Computed values

Hf5CN4 in R-3m, No. 166 (uniaxially strained by +2% along [0001], zero transverse strain) was studied in GGA-PBEsol, where its average nearest-neighbor distance equals 2.262 Å, its d_min(C–first shell) equals 2.267 Å and its distance from C to its farthest first-shell neighbor equals 2.267 Å. Nb4TaCN4 in Amm2, No. 38 (shear strain of +0.75% between the [010] and [100] directions) was studied in r²SCAN, where its average nearest-neighbor distance equals 2.221 Å, its d_min(Ta–first shell) equals 2.195 Å and its distance from Ta to its farthest first-shell neighbor equals 2.236 Å. Within GGA-PBEsol, AlGaInP3 in P3m1, No. 156 (using the InGaAlAs3 cell parameters) is found to have an average nearest-neighbor distance of 2.474 Å and an average P-site bond length (4 nearest neighbors) of 2.518 Å. Within GGA-PBEsol, InGaO3 in C2/m (on the lattice of InAlO3) is found to have an average nearest-neighbor distance of 1.945 Å and an average Ga-site bond length (6 nearest neighbors) of 2.001 Å. ZrSi4C5 in R3m, No. 160 (using the GeSi4C5 cell parameters) was studied in GGA-PBE, where its average nearest-neighbor distance equals 1.874 Å and its average Zr-site bond length (4 nearest neighbors) equals 2.080 Å. Sc3B5N8 in Imm2, No. 44 (using the Al3B5N8 cell parameters) was studied in PBE+D3(BJ), where its average nearest-neighbor distance equals 1.589 Å and its average Sc-site bond length (3 nearest neighbors) equals 1.967 Å. Within GGA-PBE, C14 Laves phase Fe2Nb in P6_3/mmc, No. 194 (shear strain of +2.25% between the [0001] and [1-100] directions) is found to have an average nearest-neighbor distance of 2.516 Å, a d_min(Fe–first shell) of 2.379 Å and a distance from Fe to its farthest first-shell neighbor of 2.424 Å. Within GGA-PBEsol, SbAlNP in P3m1, No. 156 (using the GaAlNP cell parameters) is found to have an average nearest-neighbor distance of 2.114 Å and a mean distance between the Sb site and its first-shell neighbors of 2.290 Å. Within GGA-PBEsol, ordered Cd0.2Hg0.8S in R3m, No. 160 ((0001) biaxial strain, ε∥ = -2.4%, ε⊥ = 0) is found to have an average nearest-neighbor distance of 2.492 Å, a d_min(S–first shell) of 2.484 Å and a distance from S to its farthest first-shell neighbor of 2.507 Å. Cs2PdBr6 in Fm-3m (on the lattice of Cs2PdI6) was studied in GGA-PBEsol, where its average nearest-neighbor distance equals 2.807 Å and its mean distance between the Br site and its first-shell neighbors equals 2.476 Å. Within GGA-PBEsol, Sn4Cu3Au in C2/m, No. 12 ((001) biaxial strain, ε∥ = +1.6%, ε⊥ = 0) is found to have an average nearest-neighbor distance of 2.619 Å, a d_min(Cu–first shell) of 2.520 Å and a distance from Cu to its farthest first-shell neighbor of 2.806 Å. Within GGA-PBEsol, ZrSiO4 in P2_1, No. 4 (using the ZrTiO4 cell parameters) is found to have an average nearest-neighbor distance of 1.792 Å and an average Si-site bond length (7 nearest neighbors) of 2.106 Å. AgCuK4P2 in C2/m, No. 12 ((100) biaxial strain, ε∥ = +1.5%, ε⊥ = 0) was studied in GGA-PBEsol, where its average nearest-neighbor distance equals 2.818 Å, its d_min(K–first shell) equals 3.352 Å and its distance from K to its farthest first-shell neighbor equals 4.067 Å. ordered K1.5Li1.5P0.5As0.5 in R3m, No. 160 ((0001) biaxial strain, ε∥ = +1.6%, ε⊥ = 0) was studied in GGA-PBEsol, where its average nearest-neighbor distance equals 2.786 Å, its d_min(K–first shell) equals 3.234 Å and its distance from K to its farthest first-shell neighbor equals 4.026 Å. Within r2SCAN+D3(BJ), SnZrSe4 in P-3m1, No. 164 ((0001) biaxial strain, ε∥ = +2%, ε⊥ = 0) is found to have an average nearest-neighbor distance of 2.720 Å, a d_min(Se–first shell) of 2.711 Å and a distance from Se to its farthest first-shell neighbor of 2.729 Å. Within GGA-PBE, K2Hg3Ge2S8 in C2 (+3.38% shear strain between [001] and [010]) is found to have an average nearest-neighbor distance of 2.412 Å, a d_min(Ge–first shell) of 2.187 Å and a distance from Ge to its farthest first-shell neighbor of 2.285 Å.